Cd4Zn2S3Se3 [#156] was studied in DFT-PBEsol, where its mean electron effective mass equals 0.09 m_e.

lithium yttrium platinum silicide (LiYPtSi) [#216] was studied in DFT (LDA), where its mean electron effective mass equals 0.53 m_e.

intermetallic LiTaRuSn [#216] was studied in SCAN, where its mean electron effective mass equals 0.42 m_e.

Within MN15-L, Pb4SSe2Te [R3m] is found to have a mean electron effective mass of 0.39 m_e.

magnesium copper phosphide (MgCuP) [#129] was studied in DFT-HSE06, where its mean electron effective mass equals 0.41 m_e.

scandium indium aluminum nitride (ScIn2AlN4) [#38] was studied in DFT-r2SCAN, where its mean electron effective mass equals 0.21 m_e.

ScSb3SeTe5 [#160] was studied in DFT-PBEsol, where its mean electron effective mass equals 0.18 m_e.

Within DFT-r2SCAN, KNaAsH [#156] is found to have a mean electron effective mass of 0.25 m_e.

Within DFT-PBEsol, barium strontium lanthanum oxide (Ba2SrLa4O9) [#146] is found to have a mean electron effective mass of 0.56 m_e.

Within HSE06+D3(BJ), Sc4SSe3Te2 [R3m] is found to have a mean electron effective mass of 0.56 m_e.

lanthanum lutetium yttrium oxide (LaLuY2O6) [#6] was studied in DFT-r2SCAN, where its mean electron effective mass equals 1.20 m_e.

strontium lanthanum niobium oxide (Sr2LaNbO6) [#12] was studied in GAM (remark: doubtful), where its mean electron effective mass equals 1.28 m_e.

Within optB88-vdW, strontium calcium oxide (SrCaO2) [#141] is found to have a mean electron effective mass of 0.54 m_e.

In2AlPSb2 [#8] was studied in DFT (LDA) (remark: doubtful: the gap is so narrow that the bands may be inverted), where its mean electron effective mass equals 0.04 m_e.

Within DFT-HSE06, Au2ZnGeS4 [#82] is found to have a mean electron effective mass of 0.13 m_e.

Rb2Li2GeO4 [#12] was studied in DFT-r2SCAN, where its mean electron effective mass equals 0.42 m_e.